Computed values

| crystal | method | remark | log10 of the forward rate constant in s⁻¹ (200 °C, per site at unit coverages) | log10 of the forward rate constant in s⁻¹ (300 °C, per site at unit coverages) | log10 of the forward rate constant in s⁻¹ (400 °C, per site at unit coverages) | log10 of the backward rate constant in s⁻¹ (300 °C, per site at unit coverages) |
|---|---|---|---|---|---|---|
| surface reaction SiBr_ads + H_ads → HBr_ads + Si_ads on Mo(321) | harmonic transition-state theory on optB88-vdW//rev-vdW-DF2 | the same calculation in rev-vdW-DF2 missed its lab check on barriers; probably too high; only an estimate, as no saddle converged | -7.2 | -3.4 | -0.7 | 1.8 |